DFT results

Formula & Symmetry & Theory & Result \\
\hline
Na2Er(CO3)(PO4) & P2_1/m, monoclinic & PBE0 & mass density 3.68 g cm⁻³; energy above the lowest-energy combination of other phases 28 meV atom⁻¹ \\
Mn4PdS8 & C2/m, monoclinic & r2SCAN & mass density 4.17 g cm⁻³; energy above the lowest-energy combination of other phases 39 meV atom⁻¹; cohesive energy per atom 3.87 eV per atom; Fermi-level density of states 0.31 per eV per atom \\